Calculated properties

Q: What does DFT-LDA give for hexagonal SnCd3Br8 (P-6m2)?
A: The calculated direct band gap is 1.802 eV.

Task: estimate the PBE+D4 result for InGaPSb (R3m).
Answer: calculated electronic band gap 0.00 eV

Task: estimate the GGA-PBEsol result for Si3Ge2Sn (P3m1) (-0.5% biaxial strain in the (0001) plane).
Answer: atomic volume 22.9 Å^3/atom

Q: What does GGA-PBEsol give for trigonal Hg2SSe (P3m1)?
A: The formation energy per atom is -0.18 eV/atom.